{"formula": "amorphous HfO2 with 6.7 OH per nm²", "case": "reaction [C4H10O3P]H* + HfI4 → [C4H10O3P]HfI3* + HI at a full inhibitor layer of butylphosphonic acid (bound by BuPO3H2 + OH* → PC4H10O3* + H2O; 3.3 per nm²), 1.19 nm² cell, gas at 10 Pa", "xc": "transition-state theory on r²SCAN+rVV10", "remark": "not checked against measurements; from a constrained structure, not a true saddle; one patch of a glass that a learned potential made; the top may be a constrained point on the way into the layer; with estimated vibrations", "log10 kr (reverse reaction, kr in s⁻¹) at 250 °C": 6.4}